DFT results

compound & space group & system & functional & remark & result \\
\hline
ScAuO2 & #166 & at a temperature of 600 K & r²SCAN & - & third-order force as a percentage of the second-order force for classical thermal displacements 27; percentage contribution of four-phonon processes to the scattering of heat-carrying phonons 20; wave-like tunneling share of κ_L in percent 3 \\
FeMnGe & #164 & at a temperature of 600 K & r²SCAN & - & median mean free path of heat carriers 2.8 nm; median group speed of heat-conducting phonon modes 2.6 km s⁻¹; median relaxation time of heat-carrying phonons 1.0 ps \\
ScY2Na3Se6 & #12 & at a temperature of 300 K & r2SCAN+rVV10 & - & ω at 50% κ_ph accumulation (100 nm grains) 74 1/cm; ω at 90% κ_ph accumulation (100 nm grains) 146 1/cm \\
TlSe-type GaInTe2 & - & - & r2SCAN + SOC & The undoped crystal's own electrons and holes change the coefficient by 10 μV/K or more up to 10²⁰ per cm³ at 300 K, up to 10²⁰ at 600 K and up to 10²⁰ at 900 K, and the second set's often at heavier doping and lower temperature too. Those values, of which some even have their sign reversed, hang on the overlap, and on giving electrons and holes the same relaxation time. r2SCAN can close a real gap. HSE06 gives these bands a gap of 0.05 eV & intrinsic conductivity normalised by the relaxation time τ at 300 K 4.5 ×10¹⁸ per Ω m s; intrinsic conductivity normalised by the relaxation time τ at 600 K 8.8 ×10¹⁸ per Ω m s; intrinsic conductivity normalised by the relaxation time τ at 900 K 14 ×10¹⁸ per Ω m s \\
Cu2FeSiS4 & Pmn21 & - & r²SCAN & - & mean Cu on-site force constant 70 N/m; mean Fe on-site force constant 120 N/m; mean Si on-site force constant 275 N/m; mean S on-site force constant 173 N/m \\
La4AgO7 & C2/m & - & r²SCAN & has imaginary modes; may be too low, without LO-TO splitting & maximum phonon frequency 601 1/cm \\
Sn2SrBa3O6 & #164 & - & r²SCAN & - & per cent change in a-axis length for a unit-cell volume change of 1 per cent 0.35; percent change in lattice parameter c per 1% change in volume 0.30 \\
PtZrSi & #62 & - & HSE06 + SOC & - & intrinsic S_cc(300 K) -50 uV/K; intrinsic S_cc(600 K) -43 uV/K; intrinsic S_cc(900 K) -44 uV/K \\